{"compound": "hydroxylated (101) face of α-cristobalite SiO2 with 4.9 OH nm⁻² present as single silanols", "system": "band of the C-C stretch of CH3 bonded to C (mixed with the rock of CH3 bonded to C; the higher in wavenumber of 2 such; one mode per cell) at the reacting site after the step O-HfCl3* + iPrOH → O-HfCl2(OiPr)* + HCl (earlier: HfCl4 binds at O-H and loses Cl as HCl), 1.6 nm² cell", "method": "PBEsol", "remark": "such values missed their lab check in r2SCAN+rVV10; another conformer than in r2SCAN+rVV10; the product may have lower forms", "harmonic wavenumber [cm-1]": 1127}
{"compound": "a-InGaZnO (In:Ga:Zn = 2:1:1)", "system": "O atom (neighbours Ga at 1.92 Å (which has 5 O), Ga at 1.98 Å (5 O), Zn at 2.04 Å (4 O), In at 2.29 Å (6 O)), defect-free, quenched sample 8, 1 eV broadening, energy scale calibrated to ZnO's measured peak", "method": "r2SCAN with half a core hole", "remark": "such values missed their lab check; a learned potential made the glass", "onset of the O K-edge absorption (where the cross-section reaches 0.25 Mb) [eV]": 532.25, "centroid of the O K-edge absorption (over 528 to 548 eV) [eV]": 539.08, "peak energy of the O K-edge absorption (1st of 4 peaks) [eV]": 534.2, "peak energy of the O K-edge absorption (2nd of 4 peaks) [eV]": 537.8, "peak energy of the O K-edge absorption (3rd of 4 peaks) [eV]": 539.5, "peak energy of the O K-edge absorption (4th of 4 peaks) [eV]": 542.9}
{"compound": "NH2/H-terminated GaN(10-10) (one NH2 on each top-layer Ga, one H on each top-layer N)", "system": "Hf atom (in C6H18HfN3; bonded to 3 N, and to 2 N of the surface) of the adsorbed product of the step N-H* + Hf(NMe2)4 → N-Hf(NMe2)3* + HNMe2, coverage 1.01 per nm²", "method": "r2SCAN+rVV10", "remark": "the product may have lower forms", "shortest bond length Hf-N [Å]": 2.05, "longest bond length Hf-N [Å]": 2.12, "shortest bond length Hf-N (to the surface) [Å]": 2.09, "longest bond length Hf-N (to the surface) [Å]": 2.40, "height above the adsorbate-free surface's top heavy atom [Å]": 1.6}
{"compound": "sapphire (Al2O3)", "system": "pair made of carbon replacing oxygen and carbon replacing oxygen (CO–CO), charge -1, spin 1/2, about C1 symmetry, nucleus: Al with 5 O at 1.87 to 2.05 Å and 1 C at 1.92 Å, 2.76 Å from the atom with the most spin", "method": "r2SCAN on HSE06 geometries", "quadrupole coupling eQVzz/h of ²⁷Al [MHz]": -9.80, "net spin on the atom (in its Voronoi cell) [electrons]": 0.048}